DFT results

Compound  Space group  Case  Method  Remark  Result
zinc-blende GaP  F-43m  N migration by the interstitial mechanism, path: the lowest for long-range travel, charge -1  r2SCAN  not checked against measurements  migration energy 1.91 eV; migration volume (positive if pressure raises the barrier) 0.6 Å3; strain derivative of the migration barrier for biaxial strain in the (001) plane (tensile positive), minimum over orientations -24 meV/%; highest slope of migration energy vs. tensile biaxial strain in the (001) plane among hop orientations 37 meV/%; lowest (signed) strain coefficient of the migration energy among orientations, under uniaxial tension along [110] -21 meV/%; highest change in migration barrier per unit tensile strain over all orientations, uniaxial stress along [110] 58 meV/%
CoSi2  Fm-3m  diffusion of interstitial Ru  PBEsol on r²SCAN geometries  not checked against measurements  barrier to long-range 3D migration 2.69 eV; E_sol of Ru at the highest saddle point (μ_Ru = E_bulk) 2.14 eV
W  Im-3m  Ag migration by the vacancy mechanism, path: the lowest for long-range travel, on W's site, paired with a vacancy of W  r2SCAN  -  migration energy 1.95 eV
diffusion of the Al self-interstitial along the coincidence interface of Al-terminated θ-CuAl2(001) with TiN(001)  -  1:4 surface unit cells, twist angle 0°, in-plane strain in TiN of 0.3% and 0.3%  r2SCAN  this method missed its lab check; an idealized interface; the defect's lowest form includes an antisite, and might come apart  energy barrier to migration along [010] 0.29 eV; energy barrier to migration along [-100] 0.29 eV; lowest activation energy for migration along the boundary minus that in the bulk -0.61 eV; migration barrier in the easiest direction minus the bulk's, plus the segregation energy -1.65 eV
diffusion of the pair of substitutional Cu and a vacancy on N sites along the Σ3 (112)[1-10] symmetric tilt grain boundary in rock-salt TiN  -  -  r2SCAN  not checked against measurements; a path might leave an antisite behind  energy barrier to migration along [11-1] 5.13 eV; lowest activation energy for migration along the boundary minus that in the bulk -0.24 eV; migration barrier in the easiest direction minus the bulk's, plus the segregation energy -4.37 eV
zinc-blende GaAs  -  P–vacancy pair moving on the As sublattice, path: the lowest for long-range travel, charge +1  r2SCAN  -  migration energy 2.55 eV
Ni2Si  Pnma  Si_Ni–V_Ni defect complex  RPBE  the same calculation in r2SCAN missed its lab check on diffusion in compounds  migration barrier along c 1.25 eV; defect formation energy plus migration barrier along the c axis, stoichiometric crystal at 300 °C 4.04 eV; diffusion barrier along [001] with the lowest metastable state along the pathway as the energy zero 1.14 eV
TaSi2  P6_222  vacancy-mediated W diffusion, substitutional on the Ta site, paired with V_Ta  RPBE on r²SCAN geometries  not checked against measurements; a lower path may be missing; activation energies built on it missed their lab check  barrier to long-range 3D migration 5.49 eV; energy of the highest solute–vacancy exchange transition state above the lowest-energy solute–vacancy pair 5.49 eV
Sc adatom on the CrB-type ScSi(001) surface with mixed Sc/Si termination  -  bulk-truncated surface  PBEsol  the same calculation in r2SCAN missed its lab check on pure metals' adatoms; uses lower magnetic states in which it wasn't relaxed  migration energy barrier in the [100] direction 1.20 eV; E_f + E_m, diffusion ∥ [100], stoichiometric, 300 °C 2.60 eV; barrier height for migration crosswise to [100] 1.94 eV; Q_⊥ (E_f + E_m) for diffusion perpendicular to [100], stoichiometric crystal at 300 °C 3.34 eV
rock-salt ZrN  Fm-3m  B migration by the interstitial mechanism, path: the lowest for long-range travel  RPBE  not checked against measurements  migration energy 2.43 eV
Zr adatom on the mixed Al/Zr-terminated ZrAl(001) surface (CrB structure)  -  bulk-truncated surface  r2SCAN  this method missed its lab check on pure metals' adatoms; its lowest form is Zr on Al's site plus Al adatom; may include the magnetism of the slab's underside; uses lower magnetic states in which it wasn't relaxed; this ideal face wouldn't be stable in equilibrium  migration energy barrier in the [100] direction 1.85 eV; E_saddle (along [100], relative to the unreconstructed defect) 0.85 eV
diffusion of the Al vacancy along the metastable form of the coincidence interface of IrAl(110) with O-terminated α-quartz SiO2(0001)  -  10:6 surface unit cells, twist angle 0°, in-plane strain in SiO2 of 1.4% and -0.6%  r2SCAN  this method missed its lab check; an idealized interface; the clean interface may be only metastable  energy barrier to migration along [001] 3.28 eV; energy barrier to migration along [1-10] 3.09 eV; lowest activation energy for migration along the boundary minus that in the bulk 0.58 eV; migration barrier in the easiest direction minus the bulk's, plus the segregation energy 1.55 eV
the Al adatom on Al-terminated C15 Al2Lu(111)  -  ideal cut, lowest-energy termination  r2SCAN  this method missed its lab check on pure metals' adatoms; uses lower magnetic states in which it wasn't relaxed  migration energy 0.79 eV; E_a of diffusion, formation energy included, stoichiometric crystal at 300 °C 1.79 eV
bixbyite In2O3  Ia-3  Sn migration by the vacancy mechanism, path: the lowest for long-range travel, on In's site, paired with a vacancy of In, charge -2  r2SCAN  not checked against measurements  migration energy 2.77 eV
the W vacancy on Si-terminated W5Si3-type W5Si3(110)  -  ideal cut  RPBE  the same calculation in r2SCAN missed its lab check on pure metals' adatoms; its lowest form is Si vacancy plus Si on W's site; may not be converged with the cell's size; uses lower magnetic states in which it wasn't relaxed; another, rearranged cut of this plane is lower  migration energy barrier in the [001] direction 3.84 eV; E_f + E_m, diffusion ∥ [001], stoichiometric, 300 °C 5.45 eV; E_saddle (along [001], relative to the unreconstructed defect) 3.76 eV
Ti  P6_3/mmc  vacancy-mediated Co diffusion, substitutional on the Ti site, paired with V_Ti  PBEsol on r²SCAN geometries  not checked against measurements; a lower path may be missing  migration barrier within the (001) plane 0.79 eV; E_m (3D), upper bound 0.80 eV; energy of the highest solute–vacancy exchange transition state above the lowest-energy solute–vacancy pair 0.79 eV